{"compound": "interfacial B in the Rh(111)/N-TaN(0001) coincidence interface (N-terminated TaN, WC structure type)", "system": "areal solute density 1/1.00 nm⁻², commensurate 16:13 surface cells, θ = 13.9°, ε(TaN) = 1.5%, 1.5%", "method": "DFT-r2SCAN", "remark": "not checked against measurements; an idealized interface, with no sites tried inside the TaN", "segregation energy from interstitial solution in bulk rhodium to the energetically most favourable site (negative if bound) [eV]": -0.24}
{"compound": "fcc Rh symmetric tilt Σ5 (210)/[001] GB with B solute", "system": "areal solute density 1/0.81 nm⁻²", "method": "RPBE", "remark": "the same calculation in r2SCAN missed its lab check", "segregation energy from interstitial solution in bulk rhodium to the energetically most favourable site (negative if bound) [eV]": -1.04}
{"compound": "O at the coincidence interface between Rh(111) and bilayer graphene", "system": "most stable interstitial site, one solute atom per 0.81 nm², matched at 13:16 surface cells, rotated by 13.9°, graphene strained by -1.6% and -1.6%", "method": "r2SCAN+rVV10", "remark": "not checked against measurements; an idealized interface, with no sites tried inside the graphene", "solute binding energy relative to an interstitial site in bulk Rh, negative if bound [eV]": -3.02}
{"compound": "B segregant at the N-terminated Rh(111)/TiN(111) coincidence interface", "system": "areal solute density 1/1.00 nm⁻², commensurate 16:13 surface cells, θ = 13.9°, ε(TiN) = -0.4%, -0.4%", "method": "DFT-PBEsol", "remark": "not checked against measurements; an idealized interface, with no sites tried inside the TiN", "segregation energy from interstitial solution in bulk rhodium to the energetically most favourable site (negative if bound) [eV]": -0.24}
{"compound": "H at the Rh(111)/β-Si3N4(0001) coincidence interface", "system": "areal solute density 1/1.56 nm⁻², commensurate 25:3 surface cells, θ = 30°, ε(Si3N4) = 2%, 2%", "method": "DFT-r2SCAN", "remark": "not checked against measurements; an idealized interface, with no sites tried inside the Si3N4", "segregation energy from interstitial solution in bulk rhodium to the energetically most favourable site (negative if bound) [eV]": -0.74}
{"compound": "coherent Rh(111)/Ru(0001) interface doped with C", "system": "1 solute per 0.75 nm², 1:1 surface unit cell match, twist angle 0°, Ru strain -0.6% and -0.6%", "method": "DFT-r2SCAN", "remark": "not checked against measurements; an idealized interface, with no sites tried inside the Ru", "segregation energy from interstitial solution in bulk rhodium to the energetically most favourable site (negative if bound) [eV]": -0.08}
{"compound": "C at the coincidence interface of Rh(111) with bcc Ta(110)", "system": "most stable interstitial site, one solute atom per 0.75 nm², matched at 6:5 surface cells, rotated by 19.5°, Ta strained by -0.4% and -2.4%", "method": "DFT-r2SCAN", "remark": "not checked against measurements; an idealized interface, with no sites tried inside the Ta", "solute binding energy relative to an interstitial site in bulk Rh, negative if bound [eV]": -0.96}
{"compound": "O at the coincidence interface of Rh(111) with N-terminated wurtzite AlN(000-1)", "system": "substituting on the most open Rh site, one solute atom per 0.75 nm², matched at 4:3 surface cells, rotated by 30°, AlN strained by -0.1% and -0.1%", "method": "DFT-r2SCAN", "remark": "not checked against measurements; an idealized interface, with no sites tried inside the AlN", "solute binding energy relative to an interstitial site in bulk Rh, negative if bound [eV]": -1.32}
{"compound": "B at the Rh/SiO2 coincidence phase boundary, (111) plane of Rh against the O-terminated (0001) plane of α-quartz SiO2", "system": "most compressed Rh site substituted (one solute per 0.81 nm²), 13:4 commensurate cells, misorientation 13.9°, SiO2 strains -1.5% and -1.5%", "method": "DFT-r2SCAN", "remark": "not checked against measurements; an idealized interface, with no sites tried inside the SiO2; the solute relaxes over 1 Å off that site", "solute binding energy relative to an interstitial site in bulk Rh, negative if bound [eV]": -1.35}
{"compound": "O at the Rh(111)/Ti(0001) coincidence interface", "system": "1 solute per 1.00 nm², 16:13 surface unit cell match, twist angle 13.9°, Ti strain 1.6% and 1.6%", "method": "DFT-r2SCAN", "remark": "not checked against measurements; an idealized interface, with no sites tried inside the Ti; a lower structure may exist", "segregation energy from interstitial solution in bulk rhodium to the energetically most favourable site (negative if bound) [eV]": -5.73}